According to r2SCAN+rVV10, C36H28CuN2O2 in P-1 has a ⟨q_Bader⟩(N) of -1.30 e, a ⟨q_Bader⟩(H) of 0.04 e, a ⟨q_Bader⟩(Cu) of 1.12 e, a ⟨q_Bader⟩(C) of 0.07 e and a ⟨q_Bader⟩(O) of -1.19 e.
According to r²SCAN, Sc3CuS in Cmcm has a dNN(Sc–S) of 2.52 Å and a dNN(Sc–Cu) of 2.67 Å.
At the r2SCAN+rVV10 level, NaCl-type PuTe shows a ħω_p of 2.07 eV, a root mean square (RMS) electron velocity on the Fermi surface of 2.05 ×10⁵ m/s and a resistivity–mean free path product (ρλ) of 28.0 ×10⁻¹⁶ Ω m².
At the r2SCAN+rVV10 level, PtP2O6F2 in P-3 shows an average Bader volume per Pt atom of 11.8 Å^3, an average Bader volume per P atom of 2.8 Å^3, an average Bader volume per O atom of 13.9 Å^3 and an average Bader volume per F atom of 15.1 Å^3.
According to r²SCAN, CuGeIrS4 in Imma has an effective electron mass in the a direction of 0.45 m_0, an electron effective mass along [001] of 0.46 m_0 and an electron effective mass along b of 0.73 m_0.
According to r²SCAN, Ba2RhPt in Amm2 has a formation energy per atom of -0.51 eV per atom.
According to r²SCAN, BaPd12Ge6 in R-3m has a dNN(Pd–Ge) of 2.46 Å and a dNN(Ba–Pd) of 3.56 Å.
At the r2SCAN+rVV10 level, C3H4N6O4 in Pna21 shows a dNN(H–N) of 1.01 Å, a dNN(O–N) of 1.23 Å and a dNN(C–N) of 1.30 Å.
According to r²SCAN, hexagonal Yb2Fe17 has a nearest-neighbour spacing d(Fe–Fe) of 2.41 Å and a dNN(Yb–Fe) of 2.95 Å.
At the r2SCAN shifted to the HSE06 gap level, SrAg2TiF8 in P2/m shows a direct absorption edge (α = 1 μm⁻¹) of 3.58 eV, a calculated absorption edge offset above Eg of 0.12 eV, a direct absorption edge (α = 10 μm⁻¹) of 3.81 eV, an α_dir(589 nm) of 0.00 per μm and a limiting efficiency of a 0.5-micrometre-thick solar cell based on the direct absorption spectrum of 0.9 %.
According to r²SCAN, La6FeIn2 in I4/mmm has an interband part of Im ε(ω) at a photon energy of 3 eV of 12 and an interband part of Im ε(ω) at a photon energy of 5 eV of 7.4.
At the r2SCAN+rVV10 level, Rb2PdSnBr6 in Fm-3m shows a magnitude of the Pd spin magnetic moment with spin-orbit coupling of 0.56 μ_B.
At the r²SCAN level, scheelite-type BaWO4 shows a me* (DOS) of 4.5 m_0, an effective conduction band density of states (300 K) of 2.4e+20 per cm³, an energy difference between the first and second conduction bands of 0.00 eV, a mh* of 4.6 m_0, a hole density-of-states effective mass of 9.3 m_0 and an effective density of states in the valence band at 300 K of 7.1e+20 per cm³.
At the r2SCAN+rVV10 level, Ba3Sr3As2P4 in P-62m shows a 3p-projected electron count per P site in the occupied bands of 4.5 and a centroid of the occupied P 3p PDOS (E_VBM = 0) of -1.82 eV.
According to r2SCAN+rVV10, Na2CaNpBr8 in P2/m has a neptunium site moment of 2.96 μ_B.
At the r²SCAN level, SmCd2 in P6/mmm shows a bulk resistivity times mean free path along the axis where the product is largest of 17.2 ×10⁻¹⁶ Ω m² and a spin polarization of the current of 9 %.